{"formula": "KHS", "sg": "Cmcm", "case": "arsenic incorporated on the sulfur sublattice, 1 in 8", "xc": "PBEsol+D3(BJ)", "remark": "doubtful: it includes the strain energy of another functional's geometry", "ΔE_sub [eV]": 3.15}
{"formula": "CdO", "sg": "Fm3̄m", "case": "arsenic incorporated on the oxygen sublattice, 1 in 16", "xc": "HSE06", "ΔE_sub [eV]": 4.91}
{"formula": "InGa₄AlSb₆", "sg": "Pm", "case": "tin incorporated on the aluminum sublattice, 1 in 4", "xc": "r2SCAN+SOC", "remark": "doubtful: it includes the strain energy of another functional's geometry", "ΔE_sub [eV]": 0.95}
{"formula": "Ca5Sn2Sb", "sg": "Fmmm", "case": "In substituting for Sn, 1 in 8", "xc": "PBEsol", "ΔE_sub [eV]": 0.87}
{"formula": "Zr₃AgZn₂", "sg": "P4/mmm", "case": "hafnium incorporated on the zirconium sublattice (13-fold site), 1 in 12", "xc": "MS-PBEl", "remark": "doubtful: it includes the strain energy of another functional's geometry", "ΔE_sub [eV]": 0.16}
{"formula": "chalcopyrite ZnSnAs₂", "case": "platinum incorporated on the tin sublattice, 1 in 8", "xc": "r2SCAN", "remark": "doubtful", "ΔE_sub [eV]": 1.11}
{"formula": "Sr3Sc4O9", "sg": "R3", "case": "Cd substituting for Sc (site 2 of 4), 1 in 8", "xc": "HSE06", "remark": "doubtful: it includes the strain energy of another functional's geometry", "ΔE_sub [eV]": 8.77}
{"formula": "Ba2LaNbO6", "sg": "C2/m", "case": "Ca substituting for Ba, 1 in 6", "xc": "r2SCAN+D3(BJ)-ATM", "ΔE_sub [eV]": 0.47}
{"formula": "ZnTe", "sg": "P6₄22", "case": "platinum incorporated on the zinc sublattice, 1 in 12", "xc": "HSE06", "remark": "doubtful: it includes the strain energy of another functional's geometry", "ΔE_sub [eV]": 1.25}
{"formula": "Sn₂Ge₅", "sg": "Cm", "case": "arsenic incorporated on the germanium sublattice (site 3 of 10), 1 in 30", "xc": "r2SCAN", "remark": "doubtful", "ΔE_sub [eV]": 0.16}
{"formula": "Ga₅PAs₃Sb", "sg": "R3m", "case": "bismuth incorporated on the arsenic sublattice (site 1 of 3), 1 in 12", "xc": "PBEsol", "ΔE_sub [eV]": 1.09}
{"formula": "Nb₃Au₂", "sg": "I4/mmm", "case": "cobalt incorporated on the gold sublattice, 1 in 10", "xc": "HSE06", "ΔE_sub [eV]": 1.49}
{"formula": "Ba₅InAl₅", "sg": "P6̄m2", "case": "tin incorporated on the aluminum sublattice (4-fold site), 1 in 15", "xc": "HSE06", "ΔE_sub [eV]": -0.55}
{"formula": "Ag2SbAlTe4", "sg": "I-4", "case": "Zn substituting for Ag (site 2 of 2), 1 in 10", "xc": "PET-OMat-S (machine-learned potential)", "ΔE_sub [eV]": -0.23}
{"formula": "Hf₂Zr₂C₃", "sg": "P1̄", "case": "nitrogen incorporated on the carbon sublattice (next to 3 Hf and 3 Zr), 1 in 12", "xc": "LDA", "remark": "doubtful: it includes the strain energy of another functional's geometry", "ΔE_sub [eV]": -2.99}
{"formula": "Cs₂SnSb₂", "sg": "C2/c", "case": "bismuth incorporated on the antimony sublattice, 1 in 12", "xc": "LDA", "remark": "doubtful: it includes the strain energy of another functional's geometry", "ΔE_sub [eV]": 0.12}
{"formula": "Ti₄Rh₅Cu", "sg": "P4/mmm", "case": "nickel incorporated on the copper sublattice, 1 in 4", "xc": "r2SCAN", "ΔE_sub [eV]": 0.42}
{"formula": "SrCd₂Ge₂", "sg": "I4/mmm", "case": "aluminum incorporated on the germanium sublattice, 1 in 10", "xc": "PET-OMAD-S (machine-learned potential)", "ΔE_sub [eV]": 0.04}
{"formula": "Y₂Pd₆P₃", "sg": "P31m", "case": "arsenic incorporated on the phosphorus sublattice, 1 in 9", "xc": "PET-OMat-S (machine-learned potential)", "ΔE_sub [eV]": 0.51}
{"formula": "ZnIn₂S₂Se₂", "sg": "P1", "case": "arsenic incorporated on the selenium sublattice (site 2 of 2), 1 in 10", "xc": "PET-OMat-S (machine-learned potential)", "ΔE_sub [eV]": 1.68}
{"formula": "Bi₂Ge₃O₉", "sg": "P6₃/m", "case": "tungsten incorporated on the germanium sublattice, 1 in 6", "xc": "rVV10", "ΔE_sub [eV]": 0.09}
{"formula": "ZrAgCu", "sg": "P6̄m2", "case": "scandium incorporated on the zirconium sublattice, 1 in 12", "xc": "r2SCAN+SOC", "remark": "doubtful: it includes the strain energy of another functional's geometry", "ΔE_sub [eV]": -0.04}
{"formula": "Sr₅BiAs₂", "sg": "Fmmm", "case": "nickel incorporated on the arsenic sublattice, 1 in 8", "xc": "HSE06", "remark": "doubtful: the cells may be in different spin or electronic states, so their differences needn't come from the stated change", "ΔE_sub [eV]": 3.11}
{"formula": "Zn2SnSe4", "sg": "I-42m", "case": "In substituting for Sn, 1 in 5", "xc": "vdW-DF2", "remark": "doubtful: it includes the strain energy of another functional's geometry", "ΔE_sub [eV]": 0.21}
{"formula": "CrCu7", "sg": "Fm-3m", "case": "Fe substituting for Cr, 1 in 4", "xc": "r2SCAN", "ΔE_sub [eV]": 0.26}
{"formula": "Hf2TiNi4Si4", "sg": "Immm", "case": "Co substituting for Ni, 1 in 12", "xc": "PBEsol", "ΔE_sub [eV]": 0.08}
{"formula": "brownmillerite-type Ca₂Al₂O₅", "case": "gallium incorporated on the aluminum sublattice (6-fold site), 1 in 8", "xc": "r2SCAN+D3(BJ)", "remark": "doubtful: it includes the strain energy of another functional's geometry", "ΔE_sub [eV]": 3.22}
{"formula": "MgCd₅SeTe₅", "sg": "Pm", "case": "sulfur incorporated on the tellurium sublattice (site 1 of 5), 1 in 10", "xc": "SCAN+rVV10", "remark": "doubtful: it includes the strain energy of another functional's geometry", "ΔE_sub [eV]": -0.55}
{"formula": "YVO4", "sg": "I41/amd", "case": "Se substituting for V, 1 in 6", "xc": "BLYP", "remark": "doubtful: it includes the strain energy of another functional's geometry", "ΔE_sub [eV]": 10.23}
{"formula": "Pb5Ge3O11", "sg": "P3", "case": "Bi substituting for Pb (site 7 of 9), 1 in 15", "xc": "r2SCAN+rVV10", "ΔE_sub [eV]": 1.76}
{"formula": "Ir₃Si", "sg": "I4/mcm", "case": "lead incorporated on the silicon sublattice, 1 in 8", "xc": "MACE-MPA-0 (machine-learned potential)", "ΔE_sub [eV]": 3.72}
{"formula": "Sn₂Si₅C₆Ge", "sg": "R3m", "case": "boron incorporated on the carbon sublattice (site 4 of 6), 1 in 18", "xc": "PET-OMat-S (machine-learned potential)", "ΔE_sub [eV]": -0.16}